We ran r²SCAN on r²SCAN+rVV10 geometries on a surface Rh atom (bonded to 9 Rh, and to Mo of the adsorbate; 0.1 Å above the adsorbate-free surface's top heavy atom; one of 3 alike) beside the adsorbed product of the step MoO2Cl* → MoO2* + Cl* (earlier: MoO2Cl2 dissociates at its bond to Cl) on bare (111)-oriented rhodium surface (coverage 1.01 per nm²) (remark: the product may have lower forms) and found that its Rh Bader charge (ground state) is -0.26 e, its Bader charge on Rh in the core-hole state, including the charge of the hole is -0.34 e and its full span of initial-state Rh 3d5/2 XPS shifts within the set of like atoms (highest − lowest) is 0.15 eV.